1. CoNi2Al4 (No. 166): HSEsol density of states within about 0.4 eV of the Fermi energy 0.169 states/eV per atom
2. Ca2IrPd3Ga4 (No. 21), tin dopant on a gallium site (site 1 of 3), site fraction 1/12: TM density of states within about 0.4 eV of the Fermi energy 0.437 states/eV per atom
3. B2 PdCu (No. 221), sodium dopant on a copper site, site fraction 1/16: r²SCAN (remark: doubtful: the average over energy may be far from the value at the Fermi level itself, and can even change the other way) density of states within about 0.4 eV of the Fermi energy 0.901 states/eV per atom
4. K2ZrTaO6 (No. 225), neutral missing zirconium atom, 40-atom supercell: r²SCAN density of states within about 0.4 eV of the Fermi energy 0.761 states/eV per atom